Computed values

[r2SCAN+rVV10] HgAsP (Pna2_1, No. 33), temperature: 300: κph ∥ c (300 K, BTE, r2SCAN) = 1.30 W m⁻¹ K⁻¹
[r2SCAN+rVV10] MgHgSn2P4 (I-4, No. 82): net magnetic moment μ = 0.00 μB/atom
[r2SCAN+rVV10] AgGa3 (P4/mmm, No. 123): net magnetic moment μ = 0.00 μB/atom
[DFT (r2SCAN)] ScMnPd2 (P4/mmm), (110) surface: surface energy = 1.32 J/m2
[DFT (r2SCAN)] Zr4BeB7 (P6/mmm, No. 191): lowest principal value of ρe-ph at 300 K from r2SCAN with any correction for spin-orbit interaction = 7.31 μΩ-cm
[DFT (r2SCAN)] Ti2SnO6 (P321, No. 150): ΔHf = -2.81 eV/atom
[r2SCAN's bands fitted to HSE06's (with spin-orbit coupling)] PbPtS (P2_13, No. 198), temperature: 600, bands: hse06, carriers: holes, doping: 19: E_CBM − E_VBM of the bands used (HSE06+SOC) = 0.31 eV
[hybrid DFT (HSE06)] Be2TeSe (Pna2_1, No. 33): calculated bandgap energy = 3.44 eV
[DFT (r2SCAN)] KGa2F6 (Fm-3m, No. 225): difference in %R between polarizations (λ = 633 nm) = 0 points, mean imaginary relative permittivity ε″ due to interband transitions in the 800–2500 nm range = 0.0, ⟨σ_abs⟩/V over the 700–1350 nm band for a small sphere in H₂O = 71.6 μm² per μm³, ⟨σ_abs⟩/V over the 400–700 nm band for a small sphere in H₂O = 3.6 μm² per μm³
[PBE0] Ti2O3F2 (Immm, No. 71): net magnetic moment μ = 0.00 μB/atom
[Boltzmann equation in r2SCAN+rVV10] 3R-MoS2, temperature: 300: mean phonon thermal conductivity κph at 300 K calculated using r2SCAN with van der Waals corrections = 68.2 W m⁻¹ K⁻¹, 300 K lattice thermal conductivity (LTC) in the lowest-κ direction from r2SCAN Boltzmann transport calculations = 3.23 W m⁻¹ K⁻¹, max/min LTC anisotropy at 300 K (DFT-r2SCAN + BTE) = 31.18, average relative linewidth ⟨Γ/ω⟩ at 300 K from the r2SCAN phonon Boltzmann equation = 0.20 %, off-diagonal share of the lattice thermal conductivity at 300 K from r2SCAN Boltzmann transport = 0.04 %; vs expt.: MoS2 (P63/mmc): thermal conductivity = 50 W/(m K) (multilayer, approximate)
[DFT (r2SCAN)] CaLaCoN2 (Pnma, No. 62): calculated smallest valence-to-conduction band separation at the same k-point = 0.14 eV
[DFT (r2SCAN)] Ba3ScBi3 (C2/m, No. 12): ΔHf = -1.08 eV/atom
[DFT (r2SCAN)] DyZrB4 (P6/mmm), (11-24) surface: work function φ = 3.39 eV
[r2SCAN, from the Fermi surface] LiHf3N4 (Pm-3m, No. 221): mean plasma energy ħω_p = 5.34 eV
[DFT (r2SCAN)] HfO(SeO3) (Pnma, No. 62): ε∞ = 3.65